r2SCAN gives the CsCl-type RuAl(110) / NaCl-type TaN(111) (7 atomic planes, Ta-terminated) / CsCl-type RuAl(110) junction (layers named in order from the bottom, domain matching 8:12:8 in surface cells, strain within 3%, close-packed rows offset in azimuth by 7° then 7° relative to the preceding layer) (remark: an idealized interface) a perpendicular distance from the topmost atomic plane of the lower RuAl to the lowest atomic plane of TaN of 2.28 angstrom, a shortest Al-N distance across the bottom TaN/RuAl interface of 3.64 angstrom, a shortest Al-Ta distance across the bottom TaN/RuAl interface of 2.74 angstrom, a shortest Ru-N distance across the bottom TaN/RuAl interface of 3.41 angstrom and a shortest Ru-Ta distance across the bottom TaN/RuAl interface of 2.47 angstrom.
r2SCAN predicts that the hcp Ru(0001) / 4 atomic planes of hcp Ti(0001) / hcp Ru(0001) junction (layers named in order from the bottom, domain matching 16:13:16 in surface cells, strain within 1.5%, close-packed rows offset in azimuth by 14° then 14° relative to the preceding layer) (remark: an idealized interface) has a Ru–Ti interlayer distance (Ru underneath) of 2.15 angstrom and a minimum Ru-Ti distance between the bottom Ru layer and the Ti layer of 2.30 angstrom.
r2SCAN gives the hcp Ru(0001) / 4 atomic planes of W2N (fcc metal with ordered N in half of its octahedral holes)(001) / hcp Ru(0001) junction (listed from the bottom up, matched at 15:5:15 surface cells, strained by up to 2.4%, each crystal's close-packed rows turned from the last one's by 4° then 4°) (remark: an idealized interface; a layer is distorted or partly rebuilt; a lower structure may exist) a d<sub>int</sub> (lower Ru to W<sub>2</sub>N) of 2.39 angstrom, a minimum Ru-N distance at the interface between the lower Ru and the W<sub>2</sub>N of 2.16 angstrom and a minimum Ru-W distance at the interface between the lower Ru and the W<sub>2</sub>N of 2.36 angstrom.
r2SCAN predicts that the rock-salt TaC(001) / bcc Mo(110) junction (stacking from bottom to top, 5:7 coincidence cell, strain ≤ 0.6%, close-packed rows rotated by 9° from one crystal to the next) (remark: an idealized interface) has an interlayer spacing (between the lower TaC and the upper Mo) of 2.18 Å, a smallest nearest-neighbour C–Mo separation between the lower TaC and upper molybdenum crystals of 2.12 angstrom and a smallest nearest-neighbour Ta–Mo separation between the lower TaC and upper molybdenum crystals of 2.64 angstrom.